crystal  symmetry  case  theory  remark  result
LiBaSr3B3N6  R-3m  -  PET-OMAD-S (machine-learned potential)  -  volume 14.9 Å³/atom
TiRh2Ni  P4/mmm  Pd(Ni), on 1 of 8 sublattice sites  r²SCAN+rVV10  -  density of states within about 0.4 eV of the Fermi level 0.823 states/eV per atom
BiNbO4  P-1  Sb(Bi) (6-fold site), on 1 of 4 sublattice sites  r²SCAN+rVV10  doubtful: it includes the strain energy of another functional's geometry  substitution energy 0.24 eV
Cs2MgMnCl6  I4/mmm  Br substituting for Cl, 1 in 18  AM05  -  net spin moment of the cell 15 μB; largest spin moment on one atom 4.605 μB
Y3CuAl3Si2  P-62m  (10-10) surface, 11.9 Å film  HISS  -  calculated band gap 0.00 eV
(11-20) CoNiSn4 surface  R-3m  8.7 Å thick film  r²SCAN+rVV10  doubtful  density of states within about 0.2 eV of the Fermi level 0.697 states/eV per atom
Sc5PtAu4  P4/mmm  (101) surface, 13.2 Å film  PBEsol  -  surface energy 1.59 J/m2
(11-20) SrCaZn2Si2 surface  P-3m1  4.2 Å thick film  HISS  doubtful: it includes the strain energy of another functional's geometry  surface energy 1.01 J/m2
CdPo  F-43m  Cd(Po)⁰, 32-atom simulation cell  SCAN0  -  largest spin moment on one atom 0.000 μB
(100) Sr2MnO3F surface  P4/nmm  5.7 Å thick film  r²SCAN+rVV10  not the ground state  work function 2.64 eV
(11-20) CsCrSe2 surface  R-3m  7.7 Å thick film  HSE06  -  calculated band gap 1.13 eV
Sn4PbSe5S  C2/m  -  r²SCAN  -  density 6.078 g/cm³; mean distance to the nearest neighbour 2.846 Å; lattice constant a 13.23 Å; lattice constant b 5.850 Å; lattice constant c 8.250 Å; β of the conventional cell 108.4 °
Ti2TaGe  P4/mmm  -  MGGAC  -  density of states within about 0.2 eV of the Fermi level 0.681 states/eV per atom; mean Fermi velocity 3.089 10⁵ m/s
In2GaAlP4  P3m1  neutral Al interstitial, 32-atom cell, from the pure elements  PBEsol  -  defect formation energy 2.14 eV
Ta6Mo  I4/mmm  -  PBEsol+DMFT  -  largest lasting moment of a d shell in the paramagnet 0.098 μB; largest instantaneous moment of a d shell 1.725 μB; mass enhancement of the quasiparticles 1.015
V4CoRh5Pt2  C2/m  -  optPBE-vdW  -  density of states within about 0.4 eV of the Fermi level 1.060 states/eV per atom; energy of mixing from V2Rh3Pt and V2Co3Pt in the Cmmm structure 4.740 meV/atom
Pd2Zn3  R-3m  -  r²SCAN+SOC  doubtful  density of states within about 0.4 eV of the Fermi level 0.208 states/eV per atom
(11-20) MgZrSe2 surface  P63/mmc  9.3 Å thick film  HISS  -  calculated band gap 0.17 eV
Pt2NiCu9  P-3m1  Ga(Pt), on 1 of 6 sublattice sites  HSE06  -  density of states within about 0.4 eV of the Fermi level 0.218 states/eV per atom
Hf2Au3Cu  -  (110) film, approximately 7 Å thick  r²SCAN  -  density of states within about 0.2 eV of the Fermi level 0.462 states/eV per atom
NaC  Immm  (010) surface, 16.2 Å film  HSE06  -  mean distance to the nearest neighbour 1.900 Å; distance between the film's outermost nuclei 14.41 Å; shortest distance between two atoms 1.250 Å
In5Ga2Sb7  F222  -  r²SCAN+SOC  -  density of states within about 0.4 eV of the Fermi level 0.396 states/eV per atom
ordered Cs0.5Rb0.5C  Pnma  V(Cs)⁰, 32-atom simulation cell  r²SCAN  -  net spin moment of the cell 1 μB; largest spin moment on one atom 0.039 μB
K2MgC2O6  R-3m  Al substituting for C, 1 in 8  TASK  doubtful: the moment doesn't fit the electron count, so bands are partly filled on this k-mesh  calculated widest gap near the Fermi level 5.773 eV; calculated gap between filled and empty levels 0.000 eV